Computed values

## (0001) Bi$_3$Te$_2$S surface (P-3m1), terminated by S over Bi
r²SCAN+rVV10 results
cleavage energy E$_{cl}$: 18.9 meV Å⁻²
isotropic part of the surface stress tensor (positive for tension): 0.2 N/m

## Si$_2$(CN$_2$)N$_2$ (Aea2), substitutional phosphorus impurity at the silicon site
r²SCAN with HSE06 band edges results
transition level (+/-) above E$_v$: 3.74 eV
transition level (+/-) below E$_c$: 2.03 eV

## strontium zinc bismuth phosphide Sr$_2$ZnBiP (P2$_1$/m), substitutional carbon impurity at the bismuth site
r²SCAN+rVV10 with HSE06 band edges results
acceptor level (0/-) above E$_v$: 0.01 eV
acceptor level (0/-) below E$_c$: 0.83 eV

## indium gallium zinc oxide InGaZnO$_4$ (P2/m), complex of a substitutional nitrogen impurity at the oxygen site and fluorine at an interstitial site, long-range-ordered alloy
DFT-r2SCAN results
remark: N_O–F_i(+1) can rearrange into a lower defect; the host may rearrange around N_O–F_i(+1); N_O–F_i can rearrange into a lower defect; the host may rearrange around N_O(+2); F_i can rearrange into a lower defect
E$_b$ for (N$_\text{O}$-F$_\text{i}$)$^{+}$ from N$_\text{O}^{2+}$ + F$_\text{i}^{-}$ (energy released on pairing): 2.38 eV

## (20-1) CuBSeS surface (Cc), terminated by CuS over B, from the bulk band edges
DFT-r2SCAN results
conduction band minimum below the vacuum level: 3.39 eV

## Ba$_2$DySbO$_6$ (Fm-3m), barium vacancy defect
r²SCAN with HSE06 band edges results
remark: further charges may be stable
no-phonon line energy for electron trapping by the defect in charge state -1: 4.83 eV
reorganization energy for electron capture by the q = -1 defect: 0.98 eV
mean phonon energy of the q → q − 1 electron-capture transition with q = -1: 50 meV
lower bound on the HR factor for electron capture at charge -1: 19.7
classical electron capture barrier for charge state -1: 3.79 eV
emission peak energy for radiative electron capture in charge state -1: 3.85 eV

## yttrium platinum sulfide Y$_2$PtS (Cmcm), (021)-oriented surface, terminated by YS over Pt
DFT-r2SCAN results
isotropic part of the surface stress tensor (positive for tension): 0.7 N/m

## (010) C$_{12}$H$_{12}$CdI$_2$N$_6$ surface (P-1), terminated by H over C and NH$_2$, from the bulk band edges
DFT-HSE06 results
valence band maximum below the vacuum level: 5.47 eV